First-principles data

Crystal & Case & Method & Remark & Quadrupole coupling C_Q of ¹¹⁵In [MHz] \\
\hline
low-density amorphous InGaZnO4 (5.53 g/cm³) & In atom (bonded to 5 O; 2.45 Å from the defect) at an O vacancy holding two H (charge +2; as one H on metal and a hydroxyl; the missing O was bonded to 1 In, 1 Ga and 1 Zn; nearest metals Zn at 1.9 Å, In at 2.1 Å, Ga at 2.7 Å, Zn at 3.4 Å and Zn at 3.4 Å) & HSE06 on r2SCAN geometries & such values missed their lab check, which had only other elements; a learned potential made the glass & 198 \\